Formula & Space group & System & Theory & Remark & Result \\
\hline
Ru & P63/mmc & (2-1-10) surface, unreconstructed, terrace ending in a close pair of planes, vicinal to (10-10), second lowest-energy edge termination in PBEsol, whose least coordinated atom is Ru with 5 neighbours & GGA-PBEsol & not checked against measurements & specific surface energy 3.99 J m-2 \\
titanium trialuminide & #139 & interstitial Cl atom, most favorable site, Cl coordination: 3 Al + 2 Ti, host Al off-lattice & r²SCAN & - & lowest of the three local vibrational mode energies of Cl (host atoms fixed) 28 meV; Cl LVM energy (middle of 3 modes, fixed host) 47 meV; highest vibrational mode energy ħω of Cl (host atoms fixed) 50 meV \\
α-cristobalite SiO$_2$(101) surface with a single-silanol density of 4.9 nm⁻² & - & reaction Hf-O-H* + SiH(NMe2)3 → Hf-O-SiH(NMe2)2* + HNMe2 (next cycle's ligand exchange; following O-H* + HfCl4 → O-HfCl3* + HCl and then O-HfCl3* + H2O → O-HfCl2(OH)* + HCl and then O-HfCl2(OH)* + H2O → O-HfCl(OH)2* + HCl and then O-HfCl(OH)2* + H2O → O-Hf(OH)3* + HCl; the grafted Hf is bonded to one O and one OH of the surface), surface supercell of 1.63 nm² & rev-vdW-DF2//r2SCAN+rVV10 & not checked against measurements & E$_{ads}$ before reaction (negative = bound) -1.04 eV; overall reaction energy, from separated reactants to separated products -1.06 eV; energy of reaction from isolated reactants to isolated products, at the best site identified -1.27 eV; E$_{rxn}$ with the gaseous product still adsorbed, relative to the separated reactants -1.55 eV; product desorption energy 0.49 eV \\
wurtzite-phase ZnO(0001) hydroxylated to a coverage of 5.6 bridge-bonded OH per nm² & - & (dimethylamino)trimethylsilane adsorbed, supercell area of 1.08 nm² & transition-state theory on r2SCAN+rVV10 & not checked against measurements; includes a rearrangement of the surface; the polar slab has an unscreened field & activation energy of non-dissociative desorption at 250 °C (Arrhenius) 0.89 eV; log10 A (s⁻¹), molecular desorption, 250 °C 19.0; log10(k$_{des}$/s⁻¹) for molecular desorption at 150 °C 8.4; log10(k$_{des}$/s⁻¹) for molecular desorption at 250 °C 10.4; log10(k$_{des}$/s⁻¹) for molecular desorption at 350 °C 11.8; log10(k$_{des}$/s⁻¹) for molecular desorption at 450 °C 12.8 \\
free-standing (01-11) film of 2 cation layers cut from hexagonal (P-3m1) La2O3 & - & bare slab, Miller indices for a 3.9 × 3.9 × 6.1 Å cell & r2SCAN on r2SCAN+rVV10 geometries & not checked against measurements & specific surface energy (mean of both faces) 0.72 J m-2; energy relative to the bulk hexagonal (P-3m1) phase 617.7 meV per cation; size of the vacuum-level shift from one face to the other 0.00 eV \\
amorphous InGaZnO4 of low density (5.24 g/cm³) & - & Zn atom (bonded to 4 O; 2.71 Å from the defect) at an O vacancy holding one H (charge +1; as H on metal; the missing O was bonded to 1 In, 1 Ga and 1 Zn; nearest metals Zn at 1.9 Å, In at 2.2 Å, Zn at 2.7 Å, Ga at 2.9 Å and In at 3.2 Å) & LAK on r2SCAN geometries & such values missed their lab check; a learned potential made the glass & nuclear quadrupole coupling constant C_Q of ⁶⁷Zn 21.5 MHz \\
the reaction SiI* + H* → HI* + Si* on Si-terminated IrSi(011) (axes b < a < c) & - & - & RPBE//rev-vdW-DF2 & an adsorbate has partly split; no saddle, and the path may rise further; the top lies below the separated reactants or products & maximum energy along the proposed reaction path, relative to the separately adsorbed reactants 1.10 eV \\
W(110)/ZrO$_2$(100)/W(110) heterostructure in short circuit with ZrO$_2$ in the P42/nmc phase & - & 8 cation planes thick, clamped to the polar phase's lattice, pseudocubic indices, fourfold axis in the plane along the polar phase's long axis, bcc W strained to fit the film, abrupt single-domain model & LDA on r2SCAN+rVV10 geometries & not checked against measurements & energy measured from that of the same MIM capacitor with a polar film 35 meV per formula unit; part of the energy relative to the polar capacitor that comes from the two interfaces and the field 0.02 J/m² \\
Si-C bond breaking in the Si(OH)$_2$F-CH$_2$SiH$_3$ model cluster for SiC or SiCO (etchant: HF, solvent: water) & - & 3 additional explicit water molecules, 1 M etchant, direct pathway without adduct formation & ωB97M-V/SMD//B3LYP-D4 & this method missed its lab check & E$_{el}$(reactant complex) − E$_{el}$(separated reactants) -37.3 kJ/mol; electronic energy of the transition state relative to the separated reactants (Si-F forms, Si-C breaks and 3 H transfers) 98.1 kJ/mol; electronic energy of the product complex relative to the isolated reactants -126.2 kJ/mol \\
dimerized Si(100) (2×1) fully covered by OH/H pairs, one per dimer, with the OH groups in line along one side of the row & - & surface Si atom (bonded to O and 2 Si, and to C of the adsorbate; 1.4 Å below the adsorbate-free surface's top heavy atom) beside reacted C2H4 (inserted into a surface Si-Si bond), surface coverage 0.85 nm⁻² & PBEsol ΔSCF on r2SCAN+rVV10 geometries & other products may be lower & BE(Si 2p3/2) relative to E$_{vac}$ of the surface prior to adsorption (single-line experimental calibration) 104.68 eV; Si 2p3/2 core-level shift with respect to the substrate line 0.97 eV \\
β-Si$_3$N$_4$(0001) slab with coverages of 6.0 nm⁻² for Si-H and 6.0 nm⁻² for NH & - & reaction BuSH → SBu* + H* (by S-H scission, opening one of the surface's Si-N bonds; BuSH = butanethiol), 1.50 nm² surface unit cell, gas-phase pressure of 10 Pa & transition-state theory on HSE06-D3(BJ)//r2SCAN+rVV10 & r2SCAN+rVV10 missed its lab check on sticking probabilities; a lower path may exist; the product can fall back, so it assumes a further step that takes 1 s; with estimated vibrations & log10 of the net rate per site in s⁻¹ at 150 °C, ignoring competing reactions -18.9; log10 of the net rate per site in s⁻¹ at 250 °C, ignoring competing reactions -18.0; log10 of the net rate per site in s⁻¹ at 350 °C, ignoring competing reactions -17.3; log10 of the net rate per site in s⁻¹ at 450 °C, ignoring competing reactions -16.8 \\
slab model of the monoclinic Hf$_{0.5}$Zr$_{0.5}$O$_2$ (001) surface (P21/c, free-standing, 8 cation layers) & - & cations ordered in alternating Hf and Zr planes, 2 H$_2$O per surface, in-plane cell area 27 Å² & one-shot HSE06 on r2SCAN+rVV10 orbitals and geometries & the same calculation in r2SCAN+rVV10 missed its lab check & specific surface energy (mean of both faces, relative to the crystal and free H2O at 0 K) 0.03 J m-2; ΔE per adsorbed H$_2$O with respect to the clean film (negative when adsorption is favored) -1.260 eV \\
Mo(110), with half a layer of O in threefold hollows (2×1) & - & reaction RuO4 → RuO3* + O*, 1.12 nm² cell & optB88-vdW//r2SCAN+rVV10 & r2SCAN+rVV10 missed its lab check on barriers; a higher saddle may lie on the way; includes a rearrangement of the surface; other bonds change too; the adsorbed molecule has a nearly broken bond & E$_a$ from the adsorbed state 0.41 eV \\
the gas-phase dissociative electron attachment e⁻ + SiBrI3 → SiI3 + Br⁻ & - & - & PBE0-D3(BJ)//ωB97X-D3(BJ) & not checked against measurements & minimum energy thermochemically required for the reaction at 0 K 0.24 eV \\
non-crystalline In–Ga–Zn oxide with [In]:[Ga]:[Zn] = 1:3:6 & - & O atom (bonded to 1 In, 1 Ga and 2 Zn; 2.76 Å from the defect) at an O vacancy holding two H (charge 0; as two H on metals; the missing O was bonded to 1 Ga and 3 Zn; nearest metals Zn at 2.0 Å, Zn at 2.1 Å, Ga at 2.6 Å, Zn at 2.8 Å and Zn at 3.3 Å) & LAK on r2SCAN geometries & such values missed their lab check; a learned potential made the glass & ¹⁷O quadrupolar coupling constant C_Q -2.56 MHz \\
aqueous half-reaction [Ru(NH3)2(H2O)4]³⁺ + e⁻ ⇌ [Ru(NH3)2(H2O)4]²⁺ & - & - & ωB97M-V/C-PCM//B3LYP-D4 with no outer waters and a literature proton hydration energy & the same calculation in ωB97M-V/SMD missed its lab check & standard reduction potential E° versus the standard hydrogen electrode 1.29 V \\
SiClI$_3$(a) → SiI$_3$(a) + Cl(a) on CoSi(100)-Co/Si & - & - & rev-vdW-DF2 & this method missed its lab check & saddle-point energy with respect to the gaseous reactant -1.82 eV \\
gaseous InCl(AsH3) & - & name: (arsine)chloroindium & binary-encounter-Bethe (BEB) theory on Hartree-Fock orbitals with an ωB97M-V threshold & not checked against measurements & electron-impact total ionization cross section (TICS) at 10 eV 0.247 Å²; electron-impact total ionization cross section (TICS) at 12 eV 1.04 Å²; electron-impact total ionization cross section (TICS) at 15 eV 3.03 Å²; electron-impact total ionization cross section (TICS) at 20 eV 6.28 Å²; electron-impact total ionization cross section (TICS) at 30 eV 9.95 Å²; electron-impact total ionization cross section (TICS) at 50 eV 12.5 Å² \\
first intermediate in the aqueous cleavage of the Si-Si bond of Si(SiH3)2(OH)-SiH3 (a cluster model of silicon) by HF2⁻ & - & 2 further explicit waters, etchant at 1 mol/L, associative path; at this point: adduct & ωB97M-V/SMD//B3LYP-D4 & - & Si–Si(leaving group) Wiberg bond index 0.96; IAO-derived charge of the silicon center 0.55 e; IAO-derived partial atomic charge on the Si being displaced 0.37 e; bond order (Wiberg) of the new Si–F linkage 0.33 \\
amorphous HfO$_2$ surface bearing 6.7 OH groups per nm² & - & reaction [C4H10O3Si]H* + HfCp(NMe2)3 → [C4H10O3Si]Hf(C5H5)(NMe2)2* + HNMe2 (HfCp(NMe2)3 = (cyclopentadienyl)tris(dimethylamido)hafnium) at a full inhibitor layer of butyltrihydroxysilane (bound by Si(nBu)(OH)3 + OH* → SiC4H11O3* + H2O; 4.2 per nm²), 1.19 nm² surface unit cell, gas-phase pressure of 10 Pa & transition-state theory on optB88-vdW//r2SCAN+rVV10 & not checked against measurements; from a constrained structure, not a true saddle; one patch of a glass that a learned potential made; the reference layer relaxed to a lower form; with estimated vibrations & Arrhenius activation energy of the reaction from the adsorbed state at 250 °C 0.62 eV; lg(k/s⁻¹) for the reaction starting from the adsorbed state, 250 °C 2.2; lg of the reactive collision probability at the surface at 250 °C -7.4 \\
Hf$_{0.5}$Zr$_{0.5}$O$_2$:Te (Pca2₁, Te on 6.25% of cation sites) & - & unstressed, disorder represented by a single Hf$_{15}$Zr$_{15}$Te$_2$O$_{64}$ quasirandom cell & r2SCAN+rVV10 & - & O effective coordination number 3.4; average first-shell bond length of O 2.136 Å \\
gaseous CuC13H27N2O, the monomer of Cu2(C9H18N2)2(OtBu)2 (C9H18N2 has SMILES CC(C)N1[C-]=[N+](C(C)C)CC1) & - & from the crystal with space group P21/c, 2 formula units per primitive cell & rev-vdW-DF2 & - & dipole moment magnitude 8.09 D \\
gaseous SnF4 & - & name: tin tetrafluoride & ωB97M-V without VV10//ωB97X-D3(BJ) & not checked against measurements & mean static electronic polarisability 4.96 Å3 \\
Si(001) surface covered with Si$_4$O$_5$N$_2$ & - & Si dangling bond (backed by three Si, a centre of the Pb family) near the interface, 0.9 Å into the Si from interface 1, total charge 0, reaction: Si-H + HF → Si-F + H2 & r2SCAN+rVV10 & one path at one site in one model; the reactants have a lower arrangement; not checked against measurements & activation barrier in the forward direction 1.31 eV; energy difference between final and initial states, E$_f$ − E$_i$ -0.63 eV \\
reaction SiCl2SiCl3* → SiCl3* + SiCl2* on Si-terminated tetragonal MoSi2(112) precovered with 3.2 CH per nm² & - & A = 1.24 nm² & optB88-vdW//rev-vdW-DF2 & the same calculation in rev-vdW-DF2 missed its lab check on clean surfaces' barriers; the surface itself rearranges; the barrier may be too high, as the path starts above the reactants' lowest state & E$_{TS}$ − E(separately adsorbed products) 1.71 eV \\
decomposition of surface-bound HCOO to surface-bound CO$_2$ and H on Rh(111) with 11.9 coadsorbed F atoms per nm² & - & A = 1.01 nm² & RPBE//rev-vdW-DF2 & not checked against measurements & Δ$_r$E for separately adsorbed species -0.91 eV \\
Co(CH$_2$CHCH$_2$)(a) → Co(CH$_2$CHCH)(a) + H(a) on CoAl(110)-Al/Co & - & - & harmonic transition-state theory on optB88-vdW//rev-vdW-DF2 & the same calculation in rev-vdW-DF2 missed its lab check on barriers & lg(k$_{rev}$/s⁻¹) at 300 °C, site-normalised, unit coverages 9.0 \\
pristine Cu(111) & - & 1,2-ethanedithiol adsorbed, 0.88 nm² surface unit cell, gas-phase pressure of 10 Pa & transition-state theory on r2SCAN+rVV10 & - & log10 of the equilibrium fractional coverage of the molecular (non-dissociated) precursor state at 250 °C, ignoring its reactions -1.8 \\
the gas-phase dissociative ionization e⁻ + Zr(NH2)(NMe2) → Zr(NH2)⁺ + NMe2 + 2 e⁻ & - & - & CCSD(T)//ωB97X-D3(BJ) & not checked against measurements; a ground state's spin is unsure & minimum energy thermochemically required for the reaction at 0 K 10.03 eV \\
gas-phase dissociative ionization e⁻ + GeMe(OMe)2 → GeMe(OMe)⁺ + OCH3 + 2 e⁻ & - & - & r2SCAN-D4//ωB97X-D3(BJ) & not checked against measurements & minimum energy thermochemically required for the reaction at 0 K 10.21 eV \\
monoclinic ZrO$_2$ of space group P21/c doped with Y (3.12% of cation sites) and Sc (3.12% of cation sites), compensated by vacancies on 1.56% of O sites & - & unstressed, disorder represented by a single Zr$_{30}$YScO$_{63}$ quasirandom cell & r2SCAN+rVV10 & not checked against measurements & average high-frequency dielectric constant ε$_∞$ 4.82 \\
polar Pca2₁ phase of Hf$_{0.5}$Zr$_{0.5}$O$_2$ with 6.25 cat.% Gd and 6.25 cat.% Ta & - & unstressed, one Hf$_{14}$Zr$_{14}$Gd$_2$Ta$_2$O$_{64}$ SQS, uniform polarization inversion, SA-type oxygen displacement across the cation planes, Pbcm structure on the path & r2SCAN+rVV10 & - & average displacement of the anions with respect to the cations 0.696 Å; effective charge per anion over the polarisation reversal path -2.03 e \\